PET-OMAD-S (machine-learned potential) predicts that Cd1 Mg3 S3 Te1 (P3m1) has an enthalpy of formation of -1.04 eV atom⁻¹.

SevenNet-l3i5 (machine-learned potential) gives Na2 O4 Ta1 Zn1 (P6̄m2) a mean atomic volume of 14.4 Å3/atom.

SevenNet-l3i5 (machine-learned potential) gives In5Ga3P8 (C2) an enthalpy of formation of -0.07 eV atom⁻¹.

GW (G0W0@LDA) predicts that InGaP2 (P3m1) (+1.6% biaxial strain in the (0001) plane, other dimensions held) has a calculated Eg (direct) of 0.842 eV. Measurements on unstrained Ga0.5In0.5P (alloy, F-43m) find a band gap of 1.98 eV.